At the RPBE level, lateral S transport along the coincidence interface of the (111) face of Rh with the Si-terminated (111) face of 3C-SiC (matched at 4:3 surface cells, rotated by 30°, SiC strained by 0.7% and 0.7%) (remark: the same calculation in r2SCAN missed its lab check; an idealized interface) shows a migration energy of the substitutional sulfur–rhodium vacancy complex along [1̄01] of 0.92 eV, a migration energy of the substitutional sulfur–rhodium vacancy complex along [12̄1] of 0.92 eV, a diffusion barrier of the S interstitial or interstitialcy along [1̄01] of 1.26 eV and a diffusion barrier of the S interstitial or interstitialcy along [12̄1] of 1.26 eV.